DFT results

Crystal	Space group	Theory	Result
cesium thallium calcium fluoride Cs4TlCa3F12	Im-3m	r2SCAN	2p-projected electron count per F site in the occupied bands 5.8; F 2p-band center vs. VBM (occupied states) -3.82 eV
YCuS2	P-421m	r2SCAN	4d-projected electron count per Y site in the occupied bands 1.8; 3d-projected electron count per Cu site in the occupied bands 9.8; Cu 3d-band center vs. VBM (occupied states) -1.60 eV; 3p-projected electron count per S site in the occupied bands 4.8; S 3p-band center vs. VBM (occupied states) -3.35 eV
intermetallic SrPd2Ag4	I4/mmm	r2SCAN	4d-projected electron count per Pd site in the occupied bands 9.5; band center ε_4d − EF of occupied Pd states -2.17 eV; 4d-projected electron count per Ag site in the occupied bands 9.9; band center ε_4d − EF of occupied Ag states -4.80 eV
intermetallic YPtAu2	I-4m2	r2SCAN	4d-projected electron count per Y site in the occupied bands 2.2; band center ε_4d − EF of occupied Y states -3.62 eV; 5d-projected electron count per Pt site in the occupied bands 9.1; band center ε_5d − EF of occupied Pt states -3.11 eV; 5d-projected electron count per Au site in the occupied bands 9.6; band center ε_5d − EF of occupied Au states -5.15 eV
lanthanum gold silicide LaAu2Si2	I4/mmm	r2SCAN	3p-projected electron count per Si site in the occupied bands 3.0; band center ε_3p − EF of occupied Si states -3.86 eV
cesium lanthanum hafnium sulfide Cs3La3HfS8	R-3m	r²SCAN+rVV10	3p-projected electron count per S site in the occupied bands 4.9; S 3p-band center vs. VBM (occupied states) -1.21 eV
calcium nickel osmium oxide CaNiOs2O8	Cmmm	r²SCAN+U	3d-projected electron count per Ni site in the occupied bands 8.2; band center ε_3d − EF of occupied Ni states -4.06 eV; 5d-projected electron count per Os site in the occupied bands 5.1; band center ε_5d − EF of occupied Os states -5.24 eV; 2p-projected electron count per O site in the occupied bands 4.9; band center ε_2p − EF of occupied O states -4.45 eV
NaCo2CrF8	Cmmm	r²SCAN+U	3d-projected electron count per Co site in the occupied bands 7.1; Co 3d-band center vs. VBM (occupied states) -2.22 eV; 3d-projected electron count per Cr site in the occupied bands 3.8; Cr 3d-band center vs. VBM (occupied states) -2.63 eV; 2p-projected electron count per F site in the occupied bands 5.7; F 2p-band center vs. VBM (occupied states) -4.08 eV
SrSbAs	P21/m	r²SCAN+rVV10	4p-projected electron count per As site in the occupied bands 3.9; band center ε_4p − EF of occupied As states -2.92 eV
YFe2Al9	I41/amd	r2SCAN	4d-projected electron count per Y site in the occupied bands 2.1; band center ε_4d − EF of occupied Y states -2.51 eV; 3d-projected electron count per Fe site in the occupied bands 7.1; band center ε_3d − EF of occupied Fe states -1.80 eV; 3p-projected electron count per Al site in the occupied bands 2.2; band center ε_3p − EF of occupied Al states -4.19 eV
Rb4CuAuAs2	C2/m	r²SCAN+rVV10	4p-projected electron count per Rb site in the occupied bands 6.0; Rb 4p-band center vs. VBM (occupied states) -12.28 eV; 3d-projected electron count per Cu site in the occupied bands 9.8; Cu 3d-band center vs. VBM (occupied states) -1.94 eV; 5d-projected electron count per Au site in the occupied bands 9.7; Au 5d-band center vs. VBM (occupied states) -3.91 eV
MgPtAu2O4	P2/m	r2SCAN	5d-projected electron count per Pt site in the occupied bands 7.7; Pt 5d-band center vs. VBM (occupied states) -5.08 eV; 5d-projected electron count per Au site in the occupied bands 9.5; Au 5d-band center vs. VBM (occupied states) -3.67 eV; 2p-projected electron count per O site in the occupied bands 5.0; O 2p-band center vs. VBM (occupied states) -5.40 eV
intermetallic Ba3Sr4In4	Immm	r2SCAN	5p-projected electron count per Ba site in the occupied bands 6.0; band center ε_5p − EF of occupied Ba states -14.34 eV; 5s-projected electron count per In site in the occupied bands 1.6; band center ε_5s − EF of occupied In states -4.89 eV; 5p-projected electron count per In site in the occupied bands 3.3; band center ε_5p − EF of occupied In states -0.75 eV
lanthanum tin oxide La10Sn4O3	I4/mmm	r2SCAN	5d-projected electron count per La site in the occupied bands 2.0; band center ε_5d − EF of occupied La states -2.05 eV; 4f-projected electron count per La site in the occupied bands 0.2; band center ε_4f − EF of occupied La states -1.94 eV; 5s-projected electron count per Sn site in the occupied bands 1.4; band center ε_5s − EF of occupied Sn states -7.20 eV
barium palladium phosphide Ba3PdP4	Immm	r²SCAN+rVV10	5p-projected electron count per Ba site in the occupied bands 6.0; band center ε_5p − EF of occupied Ba states -13.74 eV; 4d-projected electron count per Pd site in the occupied bands 9.2; band center ε_4d − EF of occupied Pd states -3.59 eV; 3p-projected electron count per P site in the occupied bands 4.2; band center ε_3p − EF of occupied P states -3.00 eV
intermetallic UMnAl2	Cmcm	r2SCAN	3p-projected electron count per Al site in the occupied bands 2.0; band center ε_3p − EF of occupied Al states -3.09 eV
cesium yttrium bromide Cs3Y2Br9	R-3c	r²SCAN+rVV10	5p-projected electron count per Cs site in the occupied bands 6.0; Cs 5p-band center vs. VBM (occupied states) -6.54 eV; 4d-projected electron count per Y site in the occupied bands 1.7; 4p-projected electron count per Br site in the occupied bands 5.5; Br 4p-band center vs. VBM (occupied states) -1.18 eV
yttrium hafnium fluoride YHfF7	P21	r2SCAN	4d-projected electron count per Y site in the occupied bands 0.9; Y 4d-band center vs. VBM (occupied states) -2.41 eV; 5d-projected electron count per Hf site in the occupied bands 1.4; Hf 5d-band center vs. VBM (occupied states) -2.81 eV; 2p-projected electron count per F site in the occupied bands 5.6; F 2p-band center vs. VBM (occupied states) -1.68 eV
intermetallic Ba4AgAu	C2/c	r²SCAN+rVV10	5p-projected electron count per Ba site in the occupied bands 6.0; band center ε_5p − EF of occupied Ba states -14.60 eV; 4d-projected electron count per Ag site in the occupied bands 9.9; band center ε_4d − EF of occupied Ag states -5.25 eV; 5d-projected electron count per Au site in the occupied bands 9.8; band center ε_5d − EF of occupied Au states -4.93 eV
LaBaSi4N7	P63mc	r2SCAN	5p-projected electron count per Ba site in the occupied bands 5.9; Ba 5p-band center vs. VBM (occupied states) -11.73 eV; 5d-projected electron count per La site in the occupied bands 1.4; La 5d-band center vs. VBM (occupied states) -2.96 eV; 4f-projected electron count per La site in the occupied bands 0.3; La 4f-band center vs. VBM (occupied states) -1.58 eV
plutonium telluride PuTe3	Cmcm	r²SCAN+rVV10	6d-projected electron count per Pu site in the occupied bands 2.4; 5f-projected electron count per Pu site in the occupied bands 5.3; band center ε_5f − EF of occupied Pu states -1.21 eV; 5s-projected electron count per Te site in the occupied bands 1.7; band center ε_5s − EF of occupied Te states -11.20 eV; 5p-projected electron count per Te site in the occupied bands 4.1
barium palladium neptunium sulfide Ba2PdNpS6	C2/m	r²SCAN+rVV10	5p-projected electron count per Ba site in the occupied bands 6.0; Ba 5p-band center vs. VBM (occupied states) -12.72 eV; 4d-projected electron count per Pd site in the occupied bands 8.6; Pd 4d-band center vs. VBM (occupied states) -4.31 eV; 6d-projected electron count per Np site in the occupied bands 2.7; 5f-projected electron count per Np site in the occupied bands 4.0
RbAlTi3O8	Cm	r2SCAN	4p-projected electron count per Rb site in the occupied bands 6.0; Rb 4p-band center vs. VBM (occupied states) -8.93 eV; 3p-projected electron count per Al site in the occupied bands 0.6; Al 3p-band center vs. VBM (occupied states) -3.62 eV; 3d-projected electron count per Ti site in the occupied bands 1.9; Ti 3d-band center vs. VBM (occupied states) -3.22 eV
Tl2NaSbO6	R3	r2SCAN	5p-projected electron count per Sb site in the occupied bands 1.1; Sb 5p-band center vs. VBM (occupied states) -3.83 eV; 2p-projected electron count per O site in the occupied bands 5.0; O 2p-band center vs. VBM (occupied states) -1.87 eV